First-principles data

Within optB88-vdW on rev-vdW-DF2 geometries, an ordered monolayer of the phosphonic acid C4H11O3P (R-PO(OH)2 → RPO3H* + ½ H2, R = butyl) on bare TiC(100) (3.57 molecules per nm², 1 per cell) (remark: not checked against measurements; noisy by about 0.05 eV) is found to have a work function of the bare surface of 4.70 eV.

Within BEEF-vdW on rev-vdW-DF2 geometries, an ordered monolayer of the carboxylic acid C13H10O2 (R-COOH → RCOO* + ½ H2, R = biphenyl-4-yl) on pristine Ir(111) (3.93 molecules/nm², 2 per cell) (remark: not checked against measurements) is found to have a work function of the bare surface of 5.73 eV.

An ordered monolayer of the phosphonic acid C11H25O4P (R-PO(OH)2 → RPO3H* + ½ H2, R = 11-hydroxyundecyl) on bare Al(111) (3.63 molecules per nm², 1 per cell) was studied in BEEF-vdW on rev-vdW-DF2 geometries (remark: not checked against measurements), where its work function of the bare surface equals 4.29 eV.

An ordered monolayer of the amine C10H6F17N (R-NH2 → RNH2*, R = 1H,1H,2H,2H-perfluorodecyl) on pristine Au(111) (2.29 molecules/nm², 1 per cell) was studied in optB88-vdW on rev-vdW-DF2 geometries (remark: not checked against measurements; noisy by about 0.05 eV; without the herringbone reconstruction), where its work function of the bare surface equals 5.47 eV.